Computed values

When Cd substituting for Ga (site 1 of 3) in Ga3AlP2Sb2 (space group R3m) (1 in 12) is calculated with r2SCAN, the DOS within ~0.4 eV of E_F is 0.113 states/eV per atom. When La₆SbBi₅ (space group C2/m) is calculated with vdW-DF2, the DOS within ~0.4 eV of E_F is 0.176 states/eV per atom. When the neutral point defect Gaᵢ in Ba₂Ga₇Sn (space group P4̄m2) (vs. pure elements, 30 atoms/cell) is calculated with PBEsol (remark: doubtful: two programs disagree under PBEsol), the defect formation energy is 2.07 eV. When a 2D sheet of Bi₂OS₂ (space group C2/m) (2L) is calculated with rVV10, the cleavage energy E_cl is 0.54 J m⁻². When BaAl₂S₄ (barium aluminum sulfide) (space group P4/nbm) is calculated with PBEsol, the lowest Γ-point phonon frequency excluding acoustic modes (imaginary reported as negative) is 39.05 cm-1. When MgZnHfO₄ (space group Cm) is calculated with r2SCAN, the hole effective mass (harmonic mean over directions) is 1.160 m0 and the alloy formation enthalpy from the C2/m parent compounds Zn₂HfO₄ and Mg₂HfO₄ is 4.410 meV per atom. When Cu₃AsSe₄ (space group I4̄2m) is calculated with PBEsol+D3, the DOS within ~0.4 eV of E_F is 0.418 states/eV per atom. When LiBa₃SrBi₃O₁₂ (space group R3̄m) is calculated with optB88-vdW (remark: doubtful: it includes the strain energy of another functional's geometry), the formation energy is -1.98 eV/atom. We ran HISS on a 2D sheet of Te₂Se (remark: doubtful) and found that its E_vac − E_VBM is 6.18 eV. We ran HSE03 on a (110)-oriented RhSn₄ surface (space group I4₁/acd) (film 8.9 angstroms in thickness) and found that its calculated band gap E_g is 0.00 eV. When InGeTe₃ (space group R3̄) is calculated with HSE06+D3, the calculated min. direct gap is 1.332 eV. When a (110)-oriented WCr₄ surface (space group I4/m) (film 4.6 angstroms in thickness) is calculated with vdW-DF-C09, the work function Φ is 3.74 eV.